r²SCAN gives GdNiGe3 (131) (Cmmm) (outermost layer NiGe3, subsurface 2 Gd) an average surface stress (fxx + fyy)/2 (positive in tension) of -0.1 N/m. r²SCAN predicts that C14 TiMn2 (0001) (outermost layer half a plane of Mn, subsurface Ti) has an E_surf of 2.5 J m-2. r2SCAN+U gives MnSnGeO6 (101) (P4_2nm) (outermost layer O, subsurface MnO, from the bulk band edges) a conduction band minimum below the vacuum level of 6.5 eV. HSE06 gives antisite Sr on the Ga sublattice (Sr_{Ga}) in strontium gallate (P2_1) (Wyckoff position 2a (0.27, 0.34, 0.2)) (remark: further charges may be stable) an E(1-/0) - E_VBM of 1.52 eV and an E_CBM - E(1-/0) of 3.29 eV. r²SCAN gives BaY2ZnO5 (011) (Pnma) (outermost layer Zn, subsurface O, from the bulk band edges) an ionization potential (IP) of 4.6 eV. r²SCAN gives C15 EuPt2 (100) (outermost layer 2 Pt, subsurface Eu) a work function Φ of 4.3 eV. r2SCAN+rVV10 with HSE06 band edges predicts that Co replacing Cu (Co_{Cu}) in Cu2CdGeTe3S (Cm) (remark: further charges may be stable) has a full width at half maximum of the emission band at 300 K for electron capture at charge +1 of 0.20 eV. r²SCAN gives a complex of Be replacing Ga and Si replacing As (Be_{Ga}–Si_{As}) in ZB gallium monoarsenide a binding energy Eb for (Be_{Ga}–Si_{As})²⁻ from Be_{Ga}¹⁻ + Si_{As}¹⁻ (positive = bound) of -0.59 eV. r²SCAN predicts that a neutral missing Mg atom (V_{Mg}) in magnesium monoxide (Fm-3m) (Mg-rich) has a formation energy of 9.2 eV. r2SCAN+rVV10 with HSE06 band edges gives interstitial Cu in anti-CdCl2-type Cs2O (R-3m) a number of unpaired electrons per defect of charge +3 of 2, a number of unpaired electrons per defect of charge +2 of 1 and a number of unpaired electrons per defect of charge +1 of 0.00. r2SCAN+rVV10 predicts that lanthanum tritelluride (010) (Cmcm) (outermost layer 2 Te, subsurface La) has a Te surface-atom displacement along the outward normal, referenced to the slab center of 0.00 Å. r²SCAN gives the (100) surface of YPt3P (P4mm) (ending in half a plane of YPt over Pt2P) an E_surf of 1.7 J m-2.